MgRhZn in Amm2, under biaxial strain of +3% in the (100) plane by r²SCAN -> maximum first-shell bond length around zinc 3.187 Å, perpendicular strain ε⊥ along the (100) normal -2.169 %